First-principles data

t-ZrO2 (101) slab in vacuum (P42/nmc, 5 cation layers), indexed using lattice parameters 3.6, 3.6 and 5.2 Å, applied biaxial strain of +1.5%, nothing adsorbed by r2SCAN+rVV10 (remark: not checked against measurements; it may have no barrier to the lower form; only metastable; the k-mesh can miss a band edge) → average ionization potential of the two surfaces 7.07 eV, mean electron affinity of the two faces 2.75 eV, computed band gap (counting any surface states) 4.3 eV
t-Hf0.5Zr0.5O2 (110) slab in vacuum (P42/nmc, 6 cation layers), indexed with a = 3.6 Å, b = 3.6 Å, c = 5.2 Å, alternating Hf/Zr layers, coverage of 2 NH3 per 26 Å² surface cell on each side by r2SCAN+rVV10 (remark: not checked against measurements; it may have no barrier to the lower form; sensitive to the arrangement of H; only metastable; the k-mesh can miss a band edge) → average ionization potential of the two surfaces 4.93 eV, mean electron affinity of the two faces 1.04 eV, computed band gap (counting any surface states) 3.9 eV
free-standing (100) film of 8 cation layers cut from body-centred tetragonal (P42/mnm) AlN, Miller indices referred to a 5.3 × 5.3 × 3.1 Å cell, clean surface by r2SCAN+rVV10 (remark: not checked against measurements; the k-mesh can miss a band edge) → average ionization potential of the two surfaces 5.86 eV, mean electron affinity of the two faces 2.09 eV, computed band gap (counting any surface states) 3.8 eV
substrate-free HfO2 film with a thickness of 6 cation layers, cut parallel to the (100) plane of the polar Pca21 crystal, c as the polar axis, uptake of 1 HCl per surface in a 25 Å² cell by r2SCAN+rVV10 (remark: not checked against measurements; sensitive to the arrangement of H; the k-mesh can miss a band edge) → average ionization potential of the two surfaces 7.76 eV, mean electron affinity of the two faces 3.46 eV, computed band gap (counting any surface states) 4.3 eV
free-standing α-Al2O3(01-12) slab (corundum, R-3c) with 8 cation layers, indexed in a 4.8 × 4.8 × 13.0 Å basis, double-sided HF adsorption, 1 per side per 24 Å² cell by r2SCAN+rVV10 (remark: the same calculation in HSE06 missed its lab check; sensitive to the arrangement of H; the k-mesh can miss a band edge) → E_vac − E_VBM(bulk) averaged over both surfaces 8.70 eV
a free-standing (001) film of 6 cation layers cut from brookite (Pbca) TiO2, indexed on a 9.2 × 5.4 × 5.1 Å cell, with 5 H2O taken up on each face per 50 Å² cell by one-shot HSE06 on r2SCAN+rVV10 orbitals and geometries (remark: not checked against measurements; some molecules are loosely bound and turn easily; sensitive to the arrangement of H; the k-mesh can miss a band edge) → ionisation energy on the higher-vacuum-level side 7.48 eV, ionization potential (IP) at the face with the lower vacuum level 6.74 eV
cubic MgO (110) slab model (rock salt, Fm-3m, 10 cation layers, no substrate), cell: 2×2, cell area: 50 Å², NH3 uptake: 2 per face per cell by one-shot HSE06 on r2SCAN+rVV10 orbitals and geometries (remark: this method missed its lab check; sensitive to the arrangement of H; the k-mesh can miss a band edge) → E_vac − E_VBM(bulk) averaged over both surfaces 6.55 eV
M-phase (P21/c) HfO2 (-111) film with 6 layers of metal ions and vacuum on both sides, dysprosium doping in the outermost cation plane, 2 Dy in place of Hf plus 1 O vacancy per 44 Å², bare surfaces by r2SCAN+rVV10 (remark: not checked against measurements; the k-mesh can miss a band edge; 4f levels left out) → ionization energy (IE) on the side nearer the dopant atoms 5.75 eV, ionization energy at the surface far from the dopants 6.84 eV, E_vac − E_CBM at the surface near the dopants 1.76 eV, electron affinity Eea of the film face away from the dopants 2.85 eV, computed band gap (counting any surface states) 4.0 eV
t-HfO2 (101) slab in vacuum (P42/nmc, 6 cation layers), indexed on a 3.6 × 3.6 × 5.2 Å cell, 1×2 cell, bare, doped with 1 Si for Hf per 89 Å² cell, dopants in the outermost cation layer by one-shot HSE06 on r2SCAN+rVV10 orbitals and geometries (remark: not checked against measurements; the doped film is only metastable; the k-mesh can miss a band edge) → ionization energy (IE) on the side nearer the dopant atoms 7.91 eV, ionization energy at the surface far from the dopants 7.29 eV, E_vac − E_CBM at the surface near the dopants 2.45 eV, electron affinity Eea of the film face away from the dopants 1.83 eV, computed band gap (counting any surface states) 5.5 eV
cubic ZnO (100) slab model (rock salt, Fm-3m, 5 cation layers, no substrate), unpassivated by HSE06 on r2SCAN+rVV10 geometries (remark: not checked against measurements; the k-mesh can miss a band edge) → average ionization potential of the two surfaces 5.84 eV, mean electron affinity of the two faces 3.38 eV, computed band gap (counting any surface states) 2.5 eV
a free-standing (11-20) film of 3 cation layers cut from hexagonal (P-3m1) La2O3, indexed on a 3.9 × 3.9 × 6.1 Å cell, bare by r2SCAN+rVV10 (remark: the same calculation in HSE06 missed its lab check; the k-mesh can miss a band edge) → E_vac − E_VBM(bulk) averaged over both surfaces 4.46 eV
M-phase (P21/c) Hf0.5Zr0.5O2 (-111) film with 6 layers of metal ions and vacuum on both sides, Hf and Zr in alternate planes, bare, doped with 1 Si for Hf per 44 Å² cell, dopants in the outermost cation layer by one-shot HSE06 on r2SCAN+rVV10 orbitals and geometries (remark: not checked against measurements; the k-mesh can miss a band edge) → ionization energy (IE) on the side nearer the dopant atoms 8.29 eV, ionization energy at the surface far from the dopants 7.58 eV, E_vac − E_CBM at the surface near the dopants 3.12 eV, electron affinity Eea of the film face away from the dopants 2.41 eV, computed band gap (counting any surface states) 5.2 eV
M-phase (P21/c) HfO2 (-111) film with 6 layers of metal ions and vacuum on both sides, bare, doped with 1 Y for Hf and 1 interstitial H per 44 Å² cell, dopants in the second cation layer by one-shot HSE06 on r2SCAN+rVV10 orbitals and geometries (remark: not checked against measurements; the k-mesh can miss a band edge) → ionization energy (IE) on the side nearer the dopant atoms 7.51 eV, ionization energy at the surface far from the dopants 7.45 eV, E_vac − E_CBM at the surface near the dopants 2.19 eV, electron affinity Eea of the film face away from the dopants 2.13 eV, computed band gap (counting any surface states) 5.3 eV
free-standing SnO2(100) thin film (rutile, P42/mnm, 6 cation layers), under -2% biaxial strain, clean surfaces by HSE06 on r2SCAN+rVV10 geometries (remark: this method missed its lab check; the k-mesh can miss a band edge) → E_vac − E_VBM(bulk) averaged over both surfaces 9.41 eV